Simulation summary

scalar-relativistic ωB97M-V run on isolated Sc⁰–Rh⁰ atom pair, CM-frame energies, classical scattering off the repulsive wall of the lowest electronic state found (remark: not checked against measurements) finished: σ_m at 100 eV = 3.66 Å², σ_m at 300 eV = 2.37 Å², σ_m at 1000 eV = 1.34 Å², σ_m at 3000 eV = 0.679 Å²